| Compound | Space group | System | Functional | Remark | Result |
|---|---|---|---|---|---|
| VPSe | Immm | on the lattice of NbPSe | PBEsol | - | net magnetization 0.04 μB per atom |
| Cu2Ge4HfTi | P4mm | at the lattice parameters of TiTaCu2Ge4 | r2SCAN | - | mean density of states in a window of roughly ±0.2 eV centred on EF 0.415 states/eV per atom |
| BiHfMg | P4/nmm | - | r2SCAN | - | lowest zone-center optical phonon frequency (negative if imaginary) 67.78 1/cm |
| FeSi2 | Fmmm | - | HSE06 | - | net magnetization 0.00 μB per atom |
| ZnAl2SnN4 | I-42m | - | r2SCAN | without LO-TO splitting | top zone-centre optical mode 691 1/cm |
| CaAgSI | R-3m | - | r2SCAN+D3(BJ) | - | conduction-band effective mass 0.41 m_e |
| YZrInGa | F-43m | - | MACE-MPA-0 (machine-learned potential) | doubtful: the cell is unstable against strain in DFT | stiffness matrix element C11 57.72 GPa; stiffness matrix element C12 74.51 GPa; stiffness matrix element C44 19.87 GPa |
| NbP4Ta | P1 | - | r2SCAN | - | cell length a 3.293 angstrom; cell length b 4.728 angstrom; lattice constant c 6.827 angstrom; mass per unit volume 6.874 g/cm³; ⟨dNN⟩ 2.458 angstrom; P–neighbour distance averaged over the 6 closest atoms 2.618 angstrom |
| AgAuInPd | Pmmm | - | PBEsol | - | polycrystalline transverse sound velocity 1.614 km s⁻¹; elastic Debye temperature θD 211.4 K |
| CaGeZn | P6_3/mmc | - | PBEsol | without LO-TO splitting | top zone-centre optical mode 239 1/cm |
| Cl2O2S | Fdd2 | pressurized to 2 GPa | HSE06+D3 | doubtful: it relaxed to a cell whose proportions differ from the given one's by over 8% | volume 19.1 Å3/atom |
| Ge4MoTi | F222 | - | LDA | - | volume 14.8 Å3/atom |
| S3SiZn | R-3 | - | rVV10 | - | calculated band gap 1.62 eV |
| AlCdPSe | R3m | - | PET-OMat-S (machine-learned potential) | - | lowest zone-center optical phonon frequency (negative if imaginary) 63.23 1/cm; average lattice thermal conductivity at 300 K 11.00 W m⁻¹ K⁻¹; phonon thermal conductivity perpendicular to the c-axis at 300 K 11.76 W m⁻¹ K⁻¹; lattice thermal conductivity in the c direction at 300 K 9.482 W m⁻¹ K⁻¹; mean phonon thermal conductivity κph at 300 K, excluding phonon-isotope scattering 11.43 W m⁻¹ K⁻¹ |
| Ga2GeO4 | Ama2 | -1% biaxial strain parallel to (010) | MACE-MPA-0 (machine-learned potential) | - | strain energy Es 1.123 meV/atom; average in-plane stress (σxx + σyy)/2 (tensile > 0) -1.170 GPa |
| CrF6Rb | R-3 | - | HSEsol | without LO-TO splitting | top zone-centre optical mode 697 1/cm |